Computed values

| compound | system | functional | remark | solute segregation energy, referenced to a substitutional site in bulk TiN (negative values favour segregation) [eV] |
|---|---|---|---|---|
| O substituting for N at the Σ3 (112)[1-10] symmetric tilt grain boundary in rock-salt TiN | substituted for the most compressed N atom, one solute atom per 0.88 nm² of grain boundary | DFT (r2SCAN) | not checked against measurements | 0.15 |